[DFT (PBEsol)] HfFePtAl in #216, (110) slab, film 10.9 angstroms in thickness (remark: doubtful): E_vac − E_F = 4.35 eV
[DFT (r2SCAN)] Ti₂MnFe in #225, (110) slab, film 6.2 angstroms in thickness (remark: doubtful): mean nearest-neighbour distance = 2.543 Å, film thickness (nucleus to nucleus) = 4.518 Å, separation of the closest pair of atoms = 2.491 Å
[hybrid DFT (HSE06)] Ti₃GeO₈ in #3, neutral V_{O} defect (site 2 of 4), periodic cell with 24 atoms: average nearest-neighbor outward relaxation at the defect site = -0.071 Å, maximum change in position of a host atom = 0.639 Å
[HISS] wurtzite-stannite MgCu₂SiS₄: computed widest gap in the density of states around E_F = 3.745 eV, computed energy gap between occupied and unoccupied states = 3.745 eV [experiment: band gap 3.2 eV (orthorhombic)]